Simulation summary

Formula & Symmetry & Case & Functional & Result \\
\hline
AlGa$_{3}$Sr$_{2}$ & P$\bar{6}$m2 & - & G₀W₀@r²SCAN & lifetime of electrons at 2 eV by G0W0 4.6 fs; inelastic mean free path of electrons at 2 eV by G0W0 2.9 nm; inelastic mean free path of electrons at 5 eV by G0W0 1.13 nm; lifetime of holes at 2 eV by G0W0 2.0 fs; inelastic mean free path of holes at 2 eV by G0W0 1.4 nm \\
Al$_{4}$Ti$_{3}$Zr & P4/mmm & start: r²SCAN & G₀W₀@r²SCAN & lifetime of electrons at 2 eV by G0W0 3.8 fs; inelastic mean free path of electrons at 2 eV by G0W0 1.2 nm; lifetime of holes at 2 eV by G0W0 4.1 fs; inelastic mean free path of holes at 2 eV by G0W0 1.66 nm; inelastic mean free path of electrons at 5 eV by G0W0 0.6 nm \\
Sc2N & R-3m & - & G₀W₀@r²SCAN & lifetime of electrons at 2 eV by G0W0 2.62 fs; inelastic mean free path of electrons at 2 eV by G0W0 0.9 nm; inelastic mean free path of electrons at 5 eV by G0W0 0.2 nm; lifetime of holes at 2 eV by G0W0 1.9 fs; inelastic mean free path of holes at 2 eV by G0W0 0.7 nm \\
CoLaSi$_{2}$ & Cmcm & - & G₀W₀@r²SCAN & lifetime of electrons at 2 eV by G0W0 8.5 fs; inelastic mean free path of electrons at 2 eV by G0W0 3.0 nm; inelastic mean free path of electrons at 5 eV by G0W0 0.9 nm; lifetime of holes at 2 eV by G0W0 2.6 fs; inelastic mean free path of holes at 2 eV by G0W0 0.61 nm \\
Ni$_{6}$WV & Pmm2 & - & G₀W₀@r²SCAN & lifetime of electrons at 2 eV by G0W0 4.5 fs; inelastic mean free path of electrons at 2 eV by G0W0 1.3 nm; inelastic mean free path of electrons at 5 eV by G0W0 1.1 nm; lifetime of holes at 2 eV by G0W0 3.7 fs; inelastic mean free path of holes at 2 eV by G0W0 0.5 nm \\
GaNa$_{6}$Ge$_{2}$ & C2/m & start: r²SCAN & G₀W₀@r²SCAN & lifetime of electrons at 2 eV by G0W0 3.8 fs; inelastic mean free path of electrons at 2 eV by G0W0 1.8 nm; lifetime of holes at 2 eV by G0W0 2.4 fs; inelastic mean free path of holes at 2 eV by G0W0 0.9 nm; inelastic mean free path of electrons at 5 eV by G0W0 0.5 nm \\
SnNi$_{2}$Mg$_{2}$ & Immm & - & G₀W₀@r²SCAN & lifetime of electrons at 2 eV by G0W0 7.7 fs; inelastic mean free path of electrons at 2 eV by G0W0 7.4 nm; inelastic mean free path of electrons at 5 eV by G0W0 2.23 nm; lifetime of holes at 2 eV by G0W0 3.6 fs; inelastic mean free path of holes at 2 eV by G0W0 0.5 nm \\
antiperovskite TlY$_{3}$C & - & - & G₀W₀@r²SCAN & lifetime of electrons at 2 eV by G0W0 8.5 fs; inelastic mean free path of electrons at 2 eV by G0W0 2.0 nm; inelastic mean free path of electrons at 5 eV by G0W0 0.6 nm; lifetime of holes at 2 eV by G0W0 5.4 fs; inelastic mean free path of holes at 2 eV by G0W0 2.8 nm \\
Ti$_{4}$InN$_{3}$ & P6$_{3}$/mmc & - & G₀W₀@r²SCAN & lifetime of electrons at 2 eV by G0W0 4.0 fs; inelastic mean free path of electrons at 2 eV by G0W0 0.8 nm; inelastic mean free path of electrons at 5 eV by G0W0 0.3 nm; lifetime of holes at 2 eV by G0W0 6.0 fs; inelastic mean free path of holes at 2 eV by G0W0 2.4 nm \\
Pt$_{3}$Te$_{2}$ & R32 & - & G₀W₀@r²SCAN & lifetime of electrons at 2 eV by G0W0 10.1 fs; inelastic mean free path of electrons at 2 eV by G0W0 4.8 nm; inelastic mean free path of electrons at 5 eV by G0W0 1.4 nm; lifetime of holes at 2 eV by G0W0 11.0 fs; inelastic mean free path of holes at 2 eV by G0W0 2.4 nm \\
InRuSc$_{2}$ & Fm$\bar{3}$m & - & G₀W₀@r²SCAN & lifetime of electrons at 2 eV by G0W0 6.6 fs; inelastic mean free path of electrons at 2 eV by G0W0 1.8 nm; inelastic mean free path of electrons at 5 eV by G0W0 0.5 nm; lifetime of holes at 2 eV by G0W0 5.7 fs; inelastic mean free path of holes at 2 eV by G0W0 1.0 nm \\
Ta$_{2}$ZrN & I4/mmm & - & G₀W₀@r²SCAN & lifetime of electrons at 2 eV by G0W0 7.7 fs; inelastic mean free path of electrons at 2 eV by G0W0 4.5 nm; inelastic mean free path of electrons at 5 eV by G0W0 0.9 nm; lifetime of holes at 2 eV by G0W0 3.4 fs; inelastic mean free path of holes at 2 eV by G0W0 1.28 nm \\
Sc$_{3}$As$_{2}$S & P$\bar{3}$m1 & - & G₀W₀@r²SCAN & lifetime of electrons at 2 eV by G0W0 3.8 fs; inelastic mean free path of electrons at 2 eV by G0W0 0.93 nm; inelastic mean free path of electrons at 5 eV by G0W0 0.6 nm; lifetime of holes at 2 eV by G0W0 18.2 fs; inelastic mean free path of holes at 2 eV by G0W0 6.9 nm \\
MoZrGe & Pnma & - & G₀W₀@r²SCAN & lifetime of electrons at 2 eV by G0W0 7.9 fs; inelastic mean free path of electrons at 2 eV by G0W0 1.9 nm; inelastic mean free path of electrons at 5 eV by G0W0 0.6 nm; lifetime of holes at 2 eV by G0W0 10.4 fs; inelastic mean free path of holes at 2 eV by G0W0 1.9 nm \\
Pd$_{4}$S & P$\bar{4}$2$_{1}$c & - & G₀W₀@r²SCAN & lifetime of electrons at 2 eV by G0W0 7.6 fs; inelastic mean free path of electrons at 2 eV by G0W0 3.4 nm; inelastic mean free path of electrons at 5 eV by G0W0 1.29 nm; lifetime of holes at 2 eV by G0W0 2.3 fs; inelastic mean free path of holes at 2 eV by G0W0 0.3 nm \\
L12 Ni$_{3}$Ge & Pm$\bar{3}$m & - & G₀W₀@r²SCAN & lifetime of electrons at 2 eV by G0W0 7.4 fs; inelastic mean free path of electrons at 2 eV by G0W0 7.0 nm; inelastic mean free path of electrons at 5 eV by G0W0 1.86 nm; lifetime of holes at 2 eV by G0W0 2.2 fs; inelastic mean free path of holes at 2 eV by G0W0 0.4 nm \\
NiYGe$_{2}$ & Cmcm & - & G₀W₀@r²SCAN & lifetime of electrons at 2 eV by G0W0 13.5 fs; inelastic mean free path of electrons at 2 eV by G0W0 6.6 nm; inelastic mean free path of electrons at 5 eV by G0W0 1.2 nm; lifetime of holes at 2 eV by G0W0 6.9 fs; inelastic mean free path of holes at 2 eV by G0W0 1.2 nm \\
Ti$_{2}$ZrC & Cmmm & - & G₀W₀@r²SCAN & lifetime of electrons at 2 eV by G0W0 4.4 fs; inelastic mean free path of electrons at 2 eV by G0W0 1.5 nm; inelastic mean free path of electrons at 5 eV by G0W0 0.3 nm; lifetime of holes at 2 eV by G0W0 2.6 fs; inelastic mean free path of holes at 2 eV by G0W0 0.68 nm \\
Tl$_{2}$AuLi$_{3}$ & P3m1 & - & G₀W₀@r²SCAN & lifetime of electrons at 2 eV by G0W0 7.1 fs; inelastic mean free path of electrons at 2 eV by G0W0 6.2 nm; inelastic mean free path of electrons at 5 eV by G0W0 1.5 nm; lifetime of holes at 2 eV by G0W0 5.2 fs; inelastic mean free path of holes at 2 eV by G0W0 3.22 nm \\
CdAg$_{2}$Mg & Fm$\bar{3}$m & - & G₀W₀@r²SCAN & lifetime of electrons at 2 eV by G0W0 18.8 fs; inelastic mean free path of electrons at 2 eV by G0W0 22.1 nm; inelastic mean free path of electrons at 5 eV by G0W0 5.36 nm; lifetime of holes at 2 eV by G0W0 9.1 fs; inelastic mean free path of holes at 2 eV by G0W0 11.1 nm \\
Cu$_{2}$YP$_{2}$ & P$\bar{3}$m1 & - & G₀W₀@r²SCAN & lifetime of electrons at 2 eV by G0W0 13.9 fs; inelastic mean free path of electrons at 2 eV by G0W0 6.7 nm; inelastic mean free path of electrons at 5 eV by G0W0 1.9 nm; lifetime of holes at 2 eV by G0W0 3.5 fs; inelastic mean free path of holes at 2 eV by G0W0 1.0 nm \\
delta-MoN & P63mc & - & G₀W₀@r²SCAN & lifetime of electrons at 2 eV by G0W0 7.0 fs; inelastic mean free path of electrons at 2 eV by G0W0 2.1 nm; inelastic mean free path of electrons at 5 eV by G0W0 0.6 nm; lifetime of holes at 2 eV by G0W0 6.4 fs; inelastic mean free path of holes at 2 eV by G0W0 2.0 nm \\
SnRh$_{4}$Sb$_{12}$ & Im$\bar{3}$ & - & G₀W₀@r²SCAN & lifetime of electrons at 2 eV by G0W0 10.7 fs; inelastic mean free path of electrons at 2 eV by G0W0 6.7 nm; inelastic mean free path of electrons at 5 eV by G0W0 1.2 nm; lifetime of holes at 2 eV by G0W0 16.1 fs; inelastic mean free path of holes at 2 eV by G0W0 3.7 nm \\
1T-NbTe$_{2}$ & P$\bar{3}$m1 & - & G₀W₀@r²SCAN & lifetime of electrons at 2 eV by G0W0 3.3 fs; inelastic mean free path of electrons at 2 eV by G0W0 0.9 nm; inelastic mean free path of electrons at 5 eV by G0W0 1.6 nm; lifetime of holes at 2 eV by G0W0 6.9 fs; inelastic mean free path of holes at 2 eV by G0W0 4.0 nm \\
NbTi$_{4}$N$_{4}$ & I4/m & - & G₀W₀@r²SCAN & lifetime of electrons at 2 eV by G0W0 5.3 fs; inelastic mean free path of electrons at 2 eV by G0W0 1.1 nm; inelastic mean free path of electrons at 5 eV by G0W0 0.3 nm; lifetime of holes at 2 eV by G0W0 4.3 fs; inelastic mean free path of holes at 2 eV by G0W0 1.86 nm \\
MoCu4Si3 & P4/mmm & - & G₀W₀@r²SCAN & lifetime of electrons at 2 eV by G0W0 7.8 fs; inelastic mean free path of electrons at 2 eV by G0W0 4.6 nm; inelastic mean free path of electrons at 5 eV by G0W0 1.9 nm; lifetime of holes at 2 eV by G0W0 8.1 fs; inelastic mean free path of holes at 2 eV by G0W0 3.6 nm \\
Sn$_{4}$Au$_{5}$Sb & R$\bar{3}$m & - & G₀W₀@r²SCAN & lifetime of electrons at 2 eV by G0W0 8.5 fs; inelastic mean free path of electrons at 2 eV by G0W0 10.8 nm; inelastic mean free path of electrons at 5 eV by G0W0 3.1 nm; lifetime of holes at 2 eV by G0W0 8.3 fs; inelastic mean free path of holes at 2 eV by G0W0 9.0 nm \\
Sn$_{4}$As$_{3}$ & R$\bar{3}$m & - & G₀W₀@r²SCAN & lifetime of electrons at 2 eV by G0W0 11.8 fs; inelastic mean free path of electrons at 2 eV by G0W0 16.0 nm; inelastic mean free path of electrons at 5 eV by G0W0 2.4 nm; lifetime of holes at 2 eV by G0W0 11.2 fs; inelastic mean free path of holes at 2 eV by G0W0 8.8 nm \\
Al$_{2}$Ag$_{5}$Mg & Immm & - & G₀W₀@r²SCAN & lifetime of electrons at 2 eV by G0W0 10.1 fs; inelastic mean free path of electrons at 2 eV by G0W0 9.6 nm; inelastic mean free path of electrons at 5 eV by G0W0 2.9 nm; lifetime of holes at 2 eV by G0W0 6.9 fs; inelastic mean free path of holes at 2 eV by G0W0 6.0 nm \\
Rh$_{4}$CsSb$_{12}$ & Im$\bar{3}$ & - & G₀W₀@r²SCAN & lifetime of electrons at 2 eV by G0W0 8.8 fs; inelastic mean free path of electrons at 2 eV by G0W0 3.6 nm; inelastic mean free path of electrons at 5 eV by G0W0 1.3 nm; lifetime of holes at 2 eV by G0W0 14.3 fs; inelastic mean free path of holes at 2 eV by G0W0 3.4 nm \\
L12 ScIr3 & Pm-3m & - & G₀W₀@r²SCAN & lifetime of electrons at 2 eV by G0W0 5.0 fs; inelastic mean free path of electrons at 2 eV by G0W0 2.3 nm; inelastic mean free path of electrons at 5 eV by G0W0 1.5 nm; lifetime of holes at 2 eV by G0W0 3.4 fs; inelastic mean free path of holes at 2 eV by G0W0 1.3 nm \\
Ti5Sn3 & P63/mcm & - & G₀W₀@r²SCAN & lifetime of electrons at 2 eV by G0W0 2.84 fs; inelastic mean free path of electrons at 2 eV by G0W0 0.3 nm; inelastic mean free path of electrons at 5 eV by G0W0 0.3 nm; lifetime of holes at 2 eV by G0W0 4.5 fs; inelastic mean free path of holes at 2 eV by G0W0 1.0 nm \\